[r2SCAN+rVV10] Si(100)-(2×1) with two F atoms per dimer, one at each end, S atom (in F4S, which has no bond to the surface; bonded to 4 F) of reacted SF6 (split into F4S (with no bond to the surface) and 2 × F (on Si)), θ = 0.85 nm⁻² (remark: other products may be lower): smallest bond length d(S–F) = 1.55 Å, maximum S–F bond length = 1.75 Å, height relative to the topmost heavy atom of the surface before adsorption = 1.5 Å